[HSE06] Zn₄Mg₃Te₇ (space group #8): computed smallest direct gap = 2.545 eV, shear modulus (Hill average) = 18.49 GPa, Young's modulus (Hill average) = 48.45 GPa, Poisson's ratio (Hill average) = 0.310, longitudinal speed of sound in a polycrystal = 3.783 km/s, transverse speed of sound in a polycrystal = 1.984 km/s
[LDA] KPbCoH6 (space group Cm): computed smallest direct gap = 1.375 eV